Simulation summary

At the r²SCAN+SOC level, rhombohedral P2 Sc1 Zr1 in R-3m shows an average DOS within approximately ±0.4 eV of the Fermi level of 0.353 states/eV per atom.
According to rev-vdW-DF2, Bi substituting for W (site 2 of 2) in NbW2MoS8 in Pmm2 (1 in 4) has an average DOS within approximately ±0.4 eV of the Fermi level of 0.422 states/eV per atom.
According to DFT-PBEsol, tetragonal Ag1 Cu5 Ni1 in I4mm has a cell parameter a of 2.625 Å, a c of 24.30 Å, a calculated density of 9.604 g/cc, a mean nearest-neighbour (NN) spacing of 2.493 Å and a shortest interatomic distance d_min of 2.448 Å.
At the HISS level, Mg2CdSn3O6 in Cm shows a calculated widest DOS gap near the Fermi level E_F of 3.136 eV and a calculated energy gap between occupied and unoccupied states of 3.136 eV.
At the DFT (LDA) level, gallium on the silicon site (GaSi) (next to 10 Ni) in monoclinic Co1 Ge2 Ni7 Si2 in Pm (1 in every 4 substituted) (remark: doubtful: it includes the strain energy of another functional's geometry) shows a substitution energy E_sub of 0.58 eV.
According to MACE-MPA-0 (machine-learned potential), As substituting for S (site 1 of 2) in Ag2Al2S3Te in C2 (1 in 12) has a substitution energy E_sub of 1.69 eV.
At the r²SCAN+D3(BJ) level, neutral antisite calcium on the rubidium sublattice (CaRb) in tetragonal Bi2 Ca1 Mg1 Rb2 in P-4m2 (24-atom supercell, referenced to the pure elements) shows a formation energy of 0.91 eV.
At the DFT-r2SCAN level, a neutral copper vacancy (VCu) (next to 4 Cu, 4 Mg and 4 Pd) in orthorhombic Cu3 Mg2 Pd3 in Pmmm (32-atom supercell, referenced to the pure elements) shows a formation energy of 0.90 eV.
At the DFT-r2SCAN level, monoclinic Ge3 Hf1 O8 in P2/m shows a cell parameter a of 4.511 Å, a cell parameter along the b axis of 2.964 Å and a c of 9.072 Å.
According to PBEsol0, triclinic Ge1 K2 Se3 in P-1 has a calculated widest DOS gap near the Fermi level E_F of 3.397 eV and a calculated energy gap between occupied and unoccupied states of 3.397 eV.
At the DFT-HSE06 level, orthorhombic Ca1 Cd1 Cu4 Si2 Te8 in Amm2 shows a formation enthalpy of -0.42 eV per atom.
At the DFT-r2SCAN level, tungsten on the molybdenum site (WMo) in trigonal Mo2 Na1 O8 Rb3 in P-3m1 (1 in every 6 substituted) shows a cell parameter a of 6.131 Å, a c of 7.890 Å, an average bond length at the dopant site (4 nearest neighbors) of 1.781 Å and a relative change in volume per atom of 0.162 %.
At the optB88-vdW level, the (110) surface of tetragonal Al2 Ir2 Ni1 Ru3 in P4/mmm (slab thickness = 5.8 Å) shows a calculated band gap E_g of 0.00 eV.
At the DFT-PBEsol level, triclinic Al2 Ba6 Cu3 Ga19 in P1 (near configuration) (remark: doubtful) shows an average DOS within approximately ±0.4 eV of the Fermi level of 0.351 states/eV per atom.
At the DFT-HSE06 level, monoclinic Fe1 N2 Sr1 in P21/c shows a calculated band gap E_g of 0.00 eV.
At the DFT-r2SCAN level, the (11-20) surface of CsAuF6 in R-3m (16.1 Å film) shows an electron affinity of 6.36 eV.
According to DFT-PBEsol, the (110) surface of cubic Mn1 Rh1 Sb1 in F-43m (slab thickness = 6.4 Å) has a magnetic moment per atom of 1.31 μB/atom.
According to DFT-r2SCAN, orthorhombic Ag1 La1 Zn2 in Pnma has a formation enthalpy of -0.33 eV per atom.
According to GFN1-xTB (tight binding), triclinic Al1 As2 Ga3 P1 Sb1 in P1 has a volume of 24.1 Å³ per atom.
At the DFT-PBEsol level, a neutral Ti vacancy in HfTiN2 in P63/mmc (32-atom cell) shows an average DOS within approximately ±0.4 eV of the Fermi level of 0.218 states/eV per atom.
At the r²SCAN+rVV10 level, bismuth on the hafnium site (BiHf) (next to 6 Te) in trigonal Hf2 Se1 Te5 Zr1 in P3m1 (1 in every 8 substituted) (remark: doubtful: it includes the strain energy of another functional's geometry) shows a substitution energy E_sub of 3.18 eV.
At the PET-OMAD-S (machine-learned potential) level, cadmium on the indium site (CdIn) in monoclinic Cu1 In1 Mg1 Te3 in Cm (1 in every 6 substituted) shows a substitution energy E_sub of 0.07 eV.
According to mBEEF, cubic C1 Hf1 N3 Ti3 in Pm-3m has an average DOS within approximately ±0.4 eV of the Fermi level of 0.373 states/eV per atom.
According to DFT-HSE06, sodium on the magnesium site (NaMg) in ilmenite MgTiO3 (1 in every 8 substituted) has a calculated widest DOS gap near the Fermi level E_F of 4.804 eV, a calculated energy gap between occupied and unoccupied states of 0.000 eV, a net spin magnetisation per cell of 1 μ_B and a max. atomic spin moment m_s of 0.119 μ_B. Measurements on undoped MgTiO3 (R-3) find a band gap of 3.7 eV (298 K).